DFT results

Within BEEF-vdW, K_Ba^0 in Ba2IKO6 (R-3) (simulation box of 30 atoms) is found to have a theoretical width of the largest electronic gap close to EF of 3.180 eV and a theoretical highest occupied to lowest unoccupied eigenvalue gap of 0.000 eV.

Within DFT (PBEsol), AgInSn (F-43m) is found to have a lowest zone-centre optic mode frequency (negative when imaginary) of 103.0 cm⁻¹.

Within r2SCAN meta-GGA, Sc4Nb4Bi3As (Amm2) is found to have a mean As–neighbor distance (9 nearest neighbors) of 2.885 Å.

Within HSE12s, a Fe5Ni2PdPt2(110) slab (Pmmm) (6.4 Å slab) (remark: doubtful: it includes the strain energy of another functional's geometry) is found to have a surface formation energy of 1.48 J m-2.

Co2Pt (I41/amd) was studied in PBEsol+SOC, where its total magnetic moment per atom equals 1.26 μ_B/atom.

Within HSE06 hybrid DFT, a Pb3S4Sn(010) slab (C2/m) (8.3 Å slab) is found to have a theoretical smallest direct gap of 1.855 eV.

Ni2Si2Zr (I4/mmm) was studied in optB86b-vdW, where its density of electronic states g(E) within roughly 0.4 eV on either side of the Fermi level equals 0.603 states/eV per atom.

Cd2Cu3MgY3 (Amm2) was studied in DFT (PBEsol), where its bulk elastic modulus equals 76 GPa.

Within r2SCAN+rVV10, C_O (site 5 of 5) in Y2GeO5 (yttrium oxyorthogermanate) (C2/c) (1 out of 20) is found to have a substitution energy E_sub of 8.31 eV.

Within r2SCAN+D3(BJ), a GeO4Sn(001) slab (C2/m) (7.4 Å slab) is found to have a CBM depth below vacuum of 5.46 eV.

Within DFT (PBEsol), the (100) surface of Zn2Sn2GeO8 (C2/m) (10.4 Å film) is found to have a CBM depth below vacuum of 5.37 eV.

A (11-20)-oriented surface of ScS (scandium monosulphide) (P63/mmc) (5.4 Å slab) was studied in DFT (PBEsol), where its work function Φ equals 2.95 eV.

SnV2W3 (Cmmm) was studied in r2SCAN meta-GGA, where its atomic volume equals 15.7 Å³/atom.

a GePd5RuSi2(110) slab (Amm2) (6.9 Å slab) was studied in r2SCAN+SOC, where its work function Φ equals 4.60 eV.

Within r2SCAN meta-GGA, O_i^0 in MoTa5 (P4/mmm) (simulation box of 24 atoms) is found to have a density of electronic states g(E) within roughly 0.4 eV on either side of the Fermi level of 0.938 states/eV per atom.

A (100) slab of BaNiO5Yb2 (thickness ≈ 7 Å, Pt substituted for the outermost Ni) was studied in r2SCAN meta-GGA (remark: doubtful; 4f levels left out), where its CBM depth below vacuum equals 2.19 eV.